Computed values

| crystal | case | functional | remark | isotropic ¹⁷⁷Hf hyperfine coupling a [MHz] | axial ¹⁷⁷Hf hyperfine coupling b (A∥ = a + 2b) [MHz] |
|---|---|---|---|---|---|
| monoclinic hafnia | zirconium–copper defect pair (Zr_Hf–Cuᵢ), charge 0, spin 1/2, about C1 symmetry, nucleus: Hf with 7 O at 2.04 to 2.28 Å, 3.45 Å from the atom with the most spin | DD-PBE0 on HSE06 geometries | hardly checked against measurements for such a metal; this charge is never the stable one; the isotropic part lacks core polarization | 39.2 | 1.15 |